Within r2SCAN+rVV10 shifted to the HSE06 gap, C18H14FNO4 (P21) is found to have an onset of direct absorption at 1 per μm of 4.17 eV, a computed onset above band gap of 0.11 eV, an onset of direct absorption at 10 per μm of 4.81 eV, a direct absorption at 589 nm of 0.00 per μm and an efficiency of an ideal solar cell 0.5 μm thick by direct absorption of 0.0 %.
Within r2SCAN shifted to the HSE06 gap, Na2In2SiS6 (Cc) is found to have an onset of direct absorption at 1 per μm of 3.64 eV, a computed onset above band gap of 0.18 eV, an onset of direct absorption at 10 per μm of 4.27 eV, a direct absorption at 589 nm of 0.00 per μm and an efficiency of an ideal solar cell 0.5 μm thick by direct absorption of 0.8 %.
SrAg2Ta2O7 (Immm) was studied in r2SCAN shifted to the HSE06 gap, where its onset of direct absorption at 1 per μm equals 2.99 eV, its computed onset above band gap equals 0.35 eV, its onset of direct absorption at 10 per μm equals 5.10 eV, its direct absorption at 589 nm equals 0.00 per μm and its efficiency of an ideal solar cell 0.5 μm thick by direct absorption equals 4.7 %.
Within r2SCAN shifted to the HSE06 gap, gadolinium pyrogermanate (C2/m) is found to have an onset of direct absorption at 1 per μm of 5.86 eV, a computed onset above band gap of 0.12 eV, an onset of direct absorption at 10 per μm of 6.58 eV, a direct absorption at 589 nm of 0.00 per μm and an efficiency of an ideal solar cell 0.5 μm thick by direct absorption of 0.0 %.
KPbIF2 (Cmcm) was studied in r2SCAN shifted to the HSE06 gap + SOC, where its onset of direct absorption at 1 per μm equals 3.76 eV, its computed onset above band gap equals 0.15 eV, its onset of direct absorption at 10 per μm equals 3.99 eV, its direct absorption at 589 nm equals 0.00 per μm and its efficiency of an ideal solar cell 0.5 μm thick by direct absorption equals 0.4 %.
Pb(AsF6)2 (P-4m2) was studied in r2SCAN shifted to the HSE06 gap + SOC, where its onset of direct absorption at 1 per μm equals 6.96 eV, its computed onset above band gap equals 0.03 eV, its onset of direct absorption at 10 per μm equals 7.01 eV, its direct absorption at 589 nm equals 0.00 per μm and its efficiency of an ideal solar cell 0.5 μm thick by direct absorption equals 0.0 %.
NaCe(CO3)2 (Pmc21) was studied in r2SCAN+U shifted to the HSE06 gap, where its onset of direct absorption at 1 per μm equals 4.76 eV, its computed onset above band gap equals 0.08 eV, its onset of direct absorption at 10 per μm equals 7.67 eV, its direct absorption at 589 nm equals 0.00 per μm and its efficiency of an ideal solar cell 0.5 μm thick by direct absorption equals 0.0 %.
Within r2SCAN+U shifted to the HSE06 gap, Ni2O(SO4) (C2/m) is found to have an onset of direct absorption at 1 per μm of 4.77 eV, a computed onset above band gap of 0.78 eV, an onset of direct absorption at 10 per μm of 5.31 eV, a direct absorption at 589 nm of 0.00 per μm and an efficiency of an ideal solar cell 0.5 μm thick by direct absorption of 0.0 %.
Ba2SnS4 (P21/c) was studied in r2SCAN+rVV10 shifted to the HSE06 gap, where its onset of direct absorption at 1 per μm equals 3.10 eV, its computed onset above band gap equals 0.08 eV, its onset of direct absorption at 10 per μm equals 3.62 eV, its direct absorption at 589 nm equals 0.00 per μm and its efficiency of an ideal solar cell 0.5 μm thick by direct absorption equals 3.5 %.
Within r2SCAN+rVV10 shifted to the HSE06 gap, C12H17Cl3N2Pd (P-1) is found to have an onset of direct absorption at 1 per μm of 3.97 eV, a computed onset above band gap of 0.02 eV, an onset of direct absorption at 10 per μm of 4.15 eV, a direct absorption at 589 nm of 0.00 per μm and an efficiency of an ideal solar cell 0.5 μm thick by direct absorption of 0.0 %.
Within r2SCAN shifted to the HSE06 gap, CaLuGaO4 (Pnma) is found to have an onset of direct absorption at 1 per μm of 5.23 eV, a computed onset above band gap of 0.05 eV, an onset of direct absorption at 10 per μm of 6.47 eV, a direct absorption at 589 nm of 0.00 per μm and an efficiency of an ideal solar cell 0.5 μm thick by direct absorption of 0.0 %.
Within r2SCAN+rVV10 shifted to the HSE06 gap, C15H10CsNO4 (P21) is found to have an onset of direct absorption at 1 per μm of 2.96 eV, a computed onset above band gap of 0.09 eV, an onset of direct absorption at 10 per μm of 3.25 eV, a direct absorption at 589 nm of 0.00 per μm and an efficiency of an ideal solar cell 0.5 μm thick by direct absorption of 4.7 %.